Calculated properties

formula; space group; functional; wavenumber of the lowest-lying optical phonon at the Brillouin zone centre (negative if imaginary) [cm⁻¹]
Sb2SSeI2; Pmn21; MACE-MPA-0+D3(BJ) (machine-learned potential); 23.81